Calculated properties

Task: estimate the MS2 result for Cu2InGaSe4 (space group I-4).
Answer: energy of mixing ΔE_mix (reference states: CuInSe2 and CuGaSe2, both in space group I-42m) -4.838 meV atom⁻¹